compound, space group, system, method, remark, result
ionization of [Al(HSO4)(H2O)5]²⁺ in water to H⁺ and the conjugate base [Al(SO4)(H2O)5]⁺, -, "ligand, in any protonation state: sulfate", r2SCAN-D4/SMD//B3LYP-D4 with no outer waters and a literature proton hydration energy, the same calculation in ωB97M-V/SMD missed its lab check; the method's mean absolute error on like measurements is 4.0 log units, acidity constant pK_a at 25 °C -8.9
gaseous AlMe3(CO)⁺, -, "doublet, cation of: carbonyltrimethylaluminium", ωB97X-D3(BJ), -, "Hirshfeld charge on Al 0.58 e; least positive Hirshfeld charge on one methyl ligand -0.08 e; q_max (Hirshfeld, single CH3 ligand) 0.27 e; CO ligand charge (Hirshfeld) 0.29 e; unpaired spin population on aluminum from Hirshfeld analysis 0.13; lowest integrated Hirshfeld spin density on a single CH3 ligand 0.06"
hcp Ru(0001) / ~10 Å melt-quenched W2N / hcp Ru(0001) junction, -, "lowest total energy among 3 small samples, stack order bottom → top, close-packed rows aligned parallel", DFT (PBEsol), the same calculation in r2SCAN missed its lab check; a learned potential made the glass, rigid W_sep at the weakest rigid cut 5.23 J/m2; relaxed W_sep at the weakest rigid cut 4.71 J/m2; rigid W_sep of the interface between lower Ru and W2N 5.23 J/m2; unrelaxed work of separation of the W2N/upper Ru interface 5.80 J/m2
wz-GaN with a cation-site B concentration of 8.33%, -, "(0001) film, equibiaxial strain -2%, one SQS realization, cell contents Ga44B4N48", r2SCAN+rVV10, the same calculation in HSE06 missed its lab check, calculated bandgap (counting any defect levels) 2.64 eV
rhombohedral perovskite AlLaO3, -, "missing lanthanum atom neighboring a missing oxygen atom, lowest-energy configuration for each charge state", DD-r2SCAN, "rough, as the host's stress is far from linear; depends on the cell's size; not checked against measurements", "relaxation volume ΔV_rel of the +1 charge state, Fermi energy at the valence band edge 2.3 Å³; relaxation volume of the defect with charge +1, electron chemical potential at the CBM 1.0 Å³; rate of change of the formation energy with equibiaxial tensile strain in (001), charge +1, Fermi level at the top of the valence band 64 meV/%; lowest slope of formation energy vs. tensile strain among defect orientations, uniaxial stress along [100], charge +1, Fermi level at the valence band maximum -13 meV/%; max. dE_f/dε over orientations (uniaxial stress ∥ [100], tensile ε > 0, q = +1, E_F = E_VBM) 43 meV/%"
"surface of amorphous HfO2, initially clean, on which O atoms at an areal density of 2.5 nm⁻² have each been replaced with 2 F", -, "removal of one surface atom as HfF4(g), 1.20 nm^2 surface supercell", rev-vdW-DF2//r2SCAN+rVV10, "not checked against measurements; a rebuilt layer, which a real surface needn't reach; an upper bound; one patch of a glass that a learned potential made", "ΔE_removal at the most favorable site found, with any ligands drawn from the surface 5.35 eV"
Σ3 (441)/(225)[1-10] asymmetric tilt grain boundary in CsCl-type NiAl, -, -, LAK + Landauer transport, the same calculation in r2SCAN missed its lab check on pure metals' clean boundaries; a lower structure may exist, AR 0.756 fΩ m²; mean electron reflectivity seen from the (441) grain 44.2 %; mean electron reflectivity seen from the (225) grain 43.5 %; areal Landauer conductance 0.5804 ×10¹⁵ S/m²
"SiO2(101) (α-cristobalite, single SiOH: 4.9 nm⁻²)", -, "N atom (in C7H13HfN2; bonded to 2 H and Hf; accepting an H bond from O) of the adsorbed product of the step O-Hf(C5H5)(NMe2)2* + NH3 → O-Hf(C5H5)(NH2)(NMe2)* + HNMe2 (earlier: HfCp(NMe2)3 binds at O-H and loses NMe2 as HNMe2), at a coverage of 0.61/nm²", HSE06 ΔSCF on r2SCAN+rVV10 geometries, not checked against measurements; the product may have lower forms, N 1s CLS relative to N coordinated to 3 H in an isolated NH3 molecule -1.70 eV
otherwise H-terminated Si(110), -, "band of the antisymmetric stretch of H bonded to Ge and Si (one mode per cell) at the reacting site after the step GeH3* → GeH* + H2(g) (at two bonded surface atoms (Si-GeH3 and Si-H)), supercell cross-section 1.3 nm²", DFT (PBEsol), "not checked against measurements; the product may have lower forms; rough, from few k-points", in-plane IR intensity per cell (x + y) 860 km/mol
"Mo native oxide, modeled as a-MoO3 with 4.1 OH/nm²", -, "reaction Hf(NMe2)4 → Hf(NMe2)3* + NMe2* (Hf(NMe2)4 = tetrakis(dimethylamido)hafnium) at a full inhibitor layer of (dimethylamino)trimethylsilane (bound by SiMe3(NMe2) + H* → SiC3H9* + C2H7N; 2.7 per nm²), 1.46 nm² periodic slab, gas held at 10 Pa", transition-state theory on HSE06-D3(BJ)//r2SCAN+rVV10, "not checked against measurements; a surface atom is drawn up, over an unknown barrier; from a constrained structure, not a true saddle; one patch of a glass that a learned potential made; the product can fall back, so it assumes a further step that takes 1 s; with estimated vibrations", "log10(r_net / s⁻¹) per site at 150 °C, competing reactions neglected -15.7; log10(r_net / s⁻¹) per site at 250 °C, competing reactions neglected -15.8; log10(r_net / s⁻¹) per site at 350 °C, competing reactions neglected -15.8"
Mo, "Im-3m, no. 229", "(110)[1-10] shear loading, all other σ_ij = 0", DFT (r2SCAN), -, normal strain ε_n across the shear plane at γ = 17.5% 3.7 %; normal strain ε_n across the shear plane at γ = 18.4% 4.2 %; normal strain ε_n across the shear plane at γ = 19.2% 4.6 %; normal strain ε_n across the shear plane at γ = 21% 5.6 %
uncovered amorphous Al2O3 surface, -, "reaction Al* + NbCl5(g) → [1 Nb in Al's place, with 2 Cl adsorbed]* + AlCl3(g) at a top Al atom (originally bonded to 3 O), 1.11 nm^2 surface supercell", rev-vdW-DF2//r2SCAN+rVV10, not checked against measurements; one patch of a glass that a learned potential made, calculated reaction energy of the conversion reaction -1.59 eV
non-crystalline Si3N4 with 4.3 surface NH2 and 4.3 surface NH per square nanometer, -, "reaction [C5H9O2]* + Ru(EtCp)2 → EtCp* + [C5H9O2]Ru(EtCp) (Ru(EtCp)2 = bis(ethylcyclopentadienyl)ruthenium) at a full inhibitor layer of pivalic acid (bound by tBuCOOH + NH2* → C5H9O2* + NH3; 3.4 per nm²), less one molecule per cell,, 1.16 nm² periodic slab, gas held at 10 Pa", transition-state theory on rev-vdW-DF2//r2SCAN+rVV10, "not checked against measurements; from a constrained structure, not a true saddle; its edge-sharing tetrahedra may be unusually reactive; one patch of a glass that a learned potential made; the final products' energy is unknown; the slab has a lower form; with estimated vibrations", "log10(r_net / s⁻¹) per site at 150 °C, competing reactions neglected -67.8; log10(r_net / s⁻¹) per site at 250 °C, competing reactions neglected -55.2; log10(r_net / s⁻¹) per site at 350 °C, competing reactions neglected -46.5"
clean MgO(100), -, "C atom (bonded to 3 H and C; one of 4 alike) of intact adsorbed Zr(NEtMe)4, at a coverage of 0.71/nm²", HSE06 ΔSCF on r2SCAN+rVV10 geometries, "its lab check passed, but had no case like this", C 1s XPS peak position on a binding-energy scale zeroed at the adsorbate-free surface's vacuum level and calibrated with one measured line 289.28 eV
decomposition of adsorbed SiI(CH3)3 to adsorbed SiI(CH3)2 and adsorbed CH3 on the Cu(111) surface, -, -, r2SCAN+rVV10//rev-vdW-DF2, "the same calculation in rev-vdW-DF2 missed its lab check; only an estimate, as no saddle converged", forward activation barrier from the adsorbed reactant 0.93 eV; transition-state energy relative to the gas-phase reactant 0.08 eV
near-interface N dangling bond back-bonded to three Ga atoms in Al2SiO5/GaN(0001), -, 1.2 Å into the GaN from its (000-1) nitrogen-face interface with Al2SiO5 (interface 2), TASK, one site in one model; the same calculation in HSE06 failed its lab check on Si and SiC, Fermi level position above the GaN VBM where the stable charge state changes between 0 and -1 0.84 eV
"In-Ga-Zn oxide (amorphous, 3:2:1 metal atomic ratio)", -, "In atom (neighbours O at 2.08, 2.09, 2.12, 2.16 and 2.17 Å; nearest metal In at 3.28 Å; 4.8 Å from the defect) at an O vacancy (charge +1; the missing O was bonded to 3 In; nearest metals In at 2.1 Å, In at 2.4 Å, In at 3.2 Å, In at 3.3 Å and Ga at 3.5 Å)", HSE06 on r2SCAN geometries, not checked against measurements; a learned potential made the glass; it may ionize in a larger cell; this method's Ga and In couplings were 30 to 70% too small in two measured radicals; the isotropic part lacks core polarization; this form is never the stable one in HSE06, isotropic ¹¹⁵In HFCC 305 MHz; smallest-magnitude principal value of the ¹¹⁵In hyperfine tensor 302 MHz; ¹¹⁵In hyperfine coupling tensor principal component (intermediate in magnitude) 302 MHz; principal value of A(¹¹⁵In) with the largest magnitude 312 MHz
exchange reaction GeCl4(g) + Si2H6(g) → GeHCl3(g) + SiH3SiH2Cl(g), -, -, transition-state theory with Eckart tunneling on CCSD(T)//ωB97X-D3(BJ), "not checked against measurements; its basis overbinds saddles with such heavy atoms, so the barrier is probably too low", "log10 k at 100 °C (high-pressure limit, k in cm³ molecule⁻¹ s⁻¹) -39.0; log10 k at 200 °C (high-pressure limit, k in cm³ molecule⁻¹ s⁻¹) -33.6; log10 k at 300 °C (high-pressure limit, k in cm³ molecule⁻¹ s⁻¹) -30.1; log10 k at 400 °C (high-pressure limit, k in cm³ molecule⁻¹ s⁻¹) -27.6"
CH3C(CH2)N* dissociation to CH3C(CH)N* + H* over the hexagonal MoSi2(10-11) surface with Si termination, -, -, rev-vdW-DF2, -, "C–H distance in the transition state, breaking bond 1.55 angstrom; magnitude of the imaginary vibrational wavenumber at the saddle point, slab kept rigid 793 cm-1; q_ads(TS), net Bader charge -1.93 e; ZPE correction to E_a,fwd -0.16 eV"
interstitial C at the (10 -9 -1 7)/(5 -11 6 7) asymmetric grain boundary (22°) of hcp Ru, -, "MLIP stability rank 74/101 (rank 1 most stable), solute coverage 0.84 atoms/nm²", DFT (r2SCAN), -, minimum C-Ru distance 1.92 angstrom; net atomic charge of the C solute from Bader analysis -0.77 e; Voronoi cell volume of the C solute 9.9 Å³
"Si dangling-bond defect backed by Ge, O and Si, one each, near the interface of HfO2/SiO2 on Si0.75Ge0.25(001) strained to Si", -, "0.6 Å into the Si0.75Ge0.25 from interface 1, the upper (001) face of Si0.75Ge0.25 against SiO2, total charge 0, reaction: Si-H + H2O → Si-OH + H2", r2SCAN + harmonic transition-state theory, "one path at one site in one model; only H's modes are counted, with one too many at the saddle; no tunnelling; not checked against measurements", forward H/D kinetic isotope effect at 125 °C 1.1; forward H/D kinetic isotope effect at 400 °C 1.1
gaseous Si(SiH3)Cl2, -, name: dichloro(silyl)silicon, CCSD(T)//ωB97X-D3(BJ), not checked against measurements, ionization energy without geometry relaxation 8.24 eV; electron affinity (vertical) 1.68 eV; adiabatic EA 2.48 eV; first VDE of the corresponding monoanion 3.13 eV
InGaZnO4 in the amorphous state, -, "Ga atom (bonded to 4 O; 3.49 Å from the defect) at an O vacancy (charge 0; the missing O was bonded to 1 In and 3 Zn; nearest metals In at 1.6 Å, Zn at 1.8 Å, Zn at 2.2 Å, Zn at 2.6 Å and In at 3.2 Å)", LAK on r2SCAN geometries, such values missed their lab check; a learned potential made the glass, ⁷¹Ga quadrupolar coupling constant C_Q 19.7 MHz
otherwise H-terminated Si(001)-(2×1), -, "reaction Si2H6(g) → SiH3* + SiH3* (dissociative adsorption) at the two atoms of one dimer (bare Ge and bare Ge), periodic surface cell, 2.36 nm²", r2SCAN+rVV10, -, "distance between Si and Ge at the transition state, the shorter of two bonds the reaction forms 2.57 angstrom; distance between Si and Ge at the transition state, the longer of two bonds the reaction forms 2.94 angstrom; TS bond length of the Si–Si bond that is cleaved 2.51 angstrom; lower limit of the transition-state imaginary frequency 214 cm-1"